DFT results

Formula  System  Theory  Remark  Result
clean Si(001)-2x1  reaction SnH4(g) → SnH3* + H* (dissociative adsorption) at neighbouring atoms of two dimers in one row (bare Si and bare Si), surface supercell of 2.36 nm²  r²SCAN+rVV10  not checked against measurements; a state with two lone dangling bonds may have a lower, spin-polarized form  energy of reaction, from isolated reactants to product -2.47 eV
Si-O bond-breaking step in wet etching of low-k SiCOH (modeled by the Si(CH3)(OH)2-OSiH3 cluster) by aqueous H2F3⁻  3 added explicit waters, c(etchant) = 1 mol/L, along the associative path  ωB97M-V/SMD//B3LYP-D4  this method missed its lab check  electronic energy of the post-reaction complex with respect to the separated reactants -53.9 kJ/mol